DFT results

| Formula | Symmetry | System | Theory | Result |
|---|---|---|---|---|
| strontium oxide SrO3 | Aea2 | - | r²SCAN | lowest Γ-point phonon frequency excluding acoustic modes (imaginary reported as negative) 63.11 cm-1; ⟨ε∞⟩ 2.857; directionally averaged long-wavelength refractive index 1.690 |
| Ru-Rh-In-Ga compound Ru2Rh4In5Ga | I4mm | +2% [110] uniaxial strain | r²SCAN | lowest Γ-point phonon frequency excluding acoustic modes (imaginary reported as negative) 68.66 cm-1 |
| Ir3CoSb4S4 | R3 | - | HSE06 | lowest Γ-point phonon frequency excluding acoustic modes (imaginary reported as negative) 109.2 cm-1 |
| lithium tantalum osmium silicide LiTaOsSi | F-43m | - | PBEsol | lowest Γ-point phonon frequency excluding acoustic modes (imaginary reported as negative) 191.0 cm-1; ⟨ε∞⟩ 20.91; directionally averaged long-wavelength refractive index 4.573; birefringence n∥ − n⊥ relative to the optic axis 0.000 |
| Ta-Rh-Cu compound Ta2RhCu | P4/mmm | - | PET-OMat-S (machine-learned potential) | lowest Γ-point phonon frequency excluding acoustic modes (imaginary reported as negative) 96.65 cm-1 |
| MgZr3O | Pm-3m | - | WC | lowest Γ-point phonon frequency excluding acoustic modes (imaginary reported as negative) 74.14 cm-1 |
| Ir3Rh | Pm-3m | - | LDA | lowest Γ-point phonon frequency excluding acoustic modes (imaginary reported as negative) 143.6 cm-1 |
| La2OS2 | Ibam | - | MACE-MPA-0 (machine-learned potential) | lowest Γ-point phonon frequency excluding acoustic modes (imaginary reported as negative) 90.85 cm-1 |
| gold magnesium zinc arsenide Au2MgZnAs2 | P-4m2 | - | PBEsol | lowest Γ-point phonon frequency excluding acoustic modes (imaginary reported as negative) -43.57 cm-1 |
| Hg2SeTe | R3m | (11-20) plane strained biaxially by +4.5% | PET-OMat-S (machine-learned potential) | lowest Γ-point phonon frequency excluding acoustic modes (imaginary reported as negative) 18.03 cm-1 |
| Sr2CoCu | R3m | - | PBEsol | lowest Γ-point phonon frequency excluding acoustic modes (imaginary reported as negative) 75.43 cm-1 |
| titanium platinum aluminum antimonide Ti2Pt2AlSb | I-42d | - | PBEsol | lowest Γ-point phonon frequency excluding acoustic modes (imaginary reported as negative) 94.38 cm-1 |
| gold gallium telluride AuGaTe2 | I-42d | - | PET-OMat-S+D3(BJ) (machine-learned potential) | lowest Γ-point phonon frequency excluding acoustic modes (imaginary reported as negative) 17.72 cm-1 |
| ScAgSe2 | R3m | +3% uniaxial strain along [0001], other dimensions held | r²SCAN | lowest Γ-point phonon frequency excluding acoustic modes (imaginary reported as negative) 40.27 cm-1; ⟨ε∞⟩ 8.299; directionally averaged long-wavelength refractive index 2.881 |
| SrGaH5 | F-43m | - | PBEsol | lowest Γ-point phonon frequency excluding acoustic modes (imaginary reported as negative) 107.9 cm-1 |
| Heusler AlNi2Mn | - | - | vdW-DF2 | lowest Γ-point phonon frequency excluding acoustic modes (imaginary reported as negative) 147.6 cm-1 |